## trigonal barium disilicide, neutral barium interstitial (Ba_i), simulation box of 54 atoms
DFT (PBE) results
electronic density of states near the Fermi level (within about 0.4 eV): 0.393 states/eV per atom

## Hf2TiN3 in #10
DFT (PBE) results
electronic density of states near the Fermi level (within about 0.4 eV): 0.376 states/eV per atom

## Th2SiGe in Pmc21
r2SCAN+rVV10 results
electronic density of states near the Fermi level (within about 0.4 eV): 0.564 states/eV per atom

## NbWSe4 in P-6m2, neutral W vacancy, 24-atom cell
DFT-LDA results
remark: doubtful
electronic density of states near the Fermi level (within about 0.4 eV): 0.756 states/eV per atom

## LiNiP2O7 in #5, neutral vacancy on the oxygen sublattice (VO) (site 3 of 4), simulation box of 33 atoms
DFT (PBEsol) results
electronic density of states near the Fermi level (within about 0.4 eV): 0.271 states/eV per atom
electron spin polarization in an energy window around E_F: -24.04 %
cell spin magnetic moment: 5.175 μ_B
max. atomic spin moment m_s: 1.489 μ_B

## ScRh3B in #221, neutral vacancy on the scandium sublattice (VSc), simulation box of 40 atoms
DFT (PBE) results
electronic density of states near the Fermi level (within about 0.4 eV): 0.678 states/eV per atom

## Ta3Mo3N4 in #99, oxygen-for-nitrogen substitution (ON) (site 4 of 4), x_O = 12.5%
r2SCAN meta-GGA results
electronic density of states near the Fermi level (within about 0.4 eV): 0.310 states/eV per atom

## Pt3PdSi4 in #6
DFT (PBEsol) results
electronic density of states near the Fermi level (within about 0.4 eV): 0.259 states/eV per atom

## BaCdAlSi2 in #156, neutral vacancy on the silicon sublattice (VSi) (next to 1 Al and 3 Cd), simulation box of 30 atoms
AM05 results
remark: doubtful
electronic density of states near the Fermi level (within about 0.4 eV): 0.400 states/eV per atom

## PbSiGe2 in P-4m2, neutral Ge interstitial, 32-atom cell
DFT (PBEsol) results
remark: doubtful: the cells may differ in a second way, such as a distortion that only some of them made, so their differences needn't come from the stated change
electronic density of states near the Fermi level (within about 0.4 eV): 0.361 states/eV per atom

## Ni4MnCu3 in #139
DFT (PBEsol) results
remark: doubtful
electronic density of states near the Fermi level (within about 0.4 eV): 0.923 states/eV per atom
electron spin polarization in an energy window around E_F: -15.93 %

## bcc chromium
SCAN results
remark: doubtful
electronic density of states near the Fermi level (within about 0.4 eV): 0.637 states/eV per atom